{"formula": "gaseous Sn(SiH3)", "case": "name: (silyl)tin", "xc": "ωB97X-D3(BJ)", "ZPE [eV]": 0.642, "lowest harmonic vibrational frequency [cm^-1]": 280, "highest harmonic frequency ω_max [cm^-1]": 2213}
{"formula": "polar orthorhombic (Pca21) HfO2", "case": "(001) film at 0% biaxial strain, uniform polarization reversal with the polar and spacer layers swapping roles", "xc": "DFT (LDA)", "remark": "the same calculation in r2SCAN+rVV10 missed its lab check; real films switch at far lower fields", "forward-switching intrinsic Ec, from the steepest gradient of the energy–polarization path [MV/cm]": 19.3, "theoretical intrinsic coercivity from the steepest slope of the polarization-reversal path, backward [MV/cm]": 19.3}
{"formula": "a-InGaZnO (In:Ga:Zn = 2:1:2)", "case": "Ga atom (with a share of the trapped electrons; neighbours O at 1.91, 1.99 and 2.05 Å; nearest metal In at 3.09 Å; 1.56 Å from the defect) at an O vacancy holding one H (charge -1; as H on metal; the missing O was bonded to 3 In and 1 Ga; nearest metals Ga at 1.6 Å, In at 2.2 Å, In at 2.4 Å, In at 2.5 Å and Ga at 3.4 Å)", "xc": "DFT (r2SCAN)", "remark": "a learned potential made the glass; the structure isn't a minimum in HSE06; it may ionize in a larger cell; metals trap two of the electrons, and in HSE06 such forms are almost never as stable as charge +1", "ns(defect) − ns(no defect) within the same atom's sphere": 0.17}
{"formula": "a 3-atom Bi cluster on Si(100)-(2×1), with one H on each dimer atom", "case": "lowest heaped or upright form", "xc": "r2SCAN+rVV10", "shortest Bi-Bi distance in the cluster [angstrom]": 2.86, "distance to the nearest surface H atom [angstrom]": 2.94, "net atomic charge summed over the cluster, Bader method [e]": 0.14, "Hirshfeld-partitioned net spin moment on the supported cluster [μB]": 0.8, "energy to detach the cluster from the support with its shape held frozen (positive if bound) [eV]": 0.49}
{"formula": "α-aluminum oxide", "sg": "No. 167", "case": "germanium–nitrogen complex (Ge_Al–N_O), charge 0, atom: Ge with 1 N at 1.79 Å and 5 O at 1.88 to 2.04 Å, part of the defect", "xc": "r2SCAN ΔSCF", "remark": "such values missed their lab check", "Ge 2p binding energy minus that of germanium substituting for aluminum in charge state +1 [eV]": -1.07, "initial-state contribution to the Ge 2p core-level shift relative to substitutional Ge on the Al site in charge state +1 [eV]": -0.93, "final-state contribution to the Ge 2p core-level shift relative to Ge on the Al site in charge state +1 [eV]": -0.14}
{"formula": "sinoite (disilicon dinitride oxide)", "case": "zinc atom occupying a silicon lattice site (Zn_Si), charge 0, spin 1, about C1 symmetry, nucleus: Si with 1 O at 1.62 Å and 3 N at 1.71 to 1.74 Å, 1.74 Å from the atom with the most spin, mean of 2 alike", "xc": "hybrid DFT (HSE06)", "remark": "the isotropic part lacks core polarization", "²⁹Si a_iso [MHz]": 13.3, "anisotropic ²⁹Si hyperfine constant b (A∥ = a + 2b) [MHz]": 0.12}
{"formula": "single Sn atom on free-standing ML 1H-MoTe2 with one empty Te column", "xc": "r2SCAN+rVV10", "remark": "not checked against measurements; leaving the opening costs more", "ΔE‡ for passage through the sheet, relative to the landing site [eV]": 0.52}
{"formula": "4H-silicon carbide", "case": "aluminum interstitial migration, path: the lowest for long-range travel within one plane, charge +3", "xc": "hybrid DFT (HSE06)", "remark": "not checked against measurements", "lowest eigenvalue of the saddle-point elastic dipole tensor relative to the orientation-averaged ground state (positive for lattice expansion) [eV]": -6.6, "ΔP2 (ΔP1 ≤ ΔP2 ≤ ΔP3), principal values of the saddle-point elastic dipole minus the orientation-averaged ground-state dipole, positive = expansive [eV]": 0.4, "maximum eigenvalue of the elastic dipole difference P_saddle − ⟨Pgs⟩, with ⟨ ⟩ the average over orientations (positive = expansive) [eV]": 12.2}
{"formula": "the gas-phase dissociative electron attachment e⁻ + WCpH → WH⁻ + Cp", "xc": "PBE0-D3(BJ)//ωB97X-D3(BJ)", "remark": "not checked against measurements", "reaction threshold energy from thermochemistry at 0 K [eV]": 3.24}
{"formula": "clean tungsten (110) surface", "case": "reaction Mo(C6H6)2 → C12H11Mo* + H* (by C-H scission) at a full inhibitor layer of bis(dimethylamino)dimethylsilane (bound by SiMe2(NMe2)2 → SiC4H12N* + C2H6N*; 1.3 per nm²), 1.48 nm² surface unit cell, gas-phase pressure of 10 Pa", "xc": "transition-state theory on rev-vdW-DF2//r2SCAN+rVV10", "remark": "not checked against measurements; a structure isn't fully relaxed; assumes that the H is carried off; the inhibitors move aside, over an unknown barrier; with estimated vibrations", "log10 of the net rate per site in s⁻¹ at 150 °C, for this reaction in the absence of competing ones": -5.2, "log10 of the net rate per site in s⁻¹ at 250 °C, for this reaction in the absence of competing ones": -4.3, "log10 of the net rate per site in s⁻¹ at 350 °C, for this reaction in the absence of competing ones": -3.7}
{"formula": "gas-phase reaction AlH2(iPr-amd) → AlH2(CH3) + CH3CH(CH3)NCNCH(CH3)CH3", "case": "iPr-amd: N,N'-diisopropylacetamidinate", "xc": "RPBE//PBE0-D3(BJ)", "remark": "not checked against measurements", "ΔrH(298 K) [kJ/mol]": 196.1}
{"formula": "zinc selenide", "sg": "No. 216", "case": "S_Se at the ISF on the (111) plane, net charge 0 e", "xc": "DFT (r2SCAN)", "remark": "not checked against measurements", "segregation energy at the site closest to the fault plane (negative = bound) [eV]": 0.003, "segregation energy at the lowest-energy site near the fault (negative = bound) [eV]": 0.001, "Δγ per 1% of sites (dilute random solution estimate) [mJ/m²]": -0.1}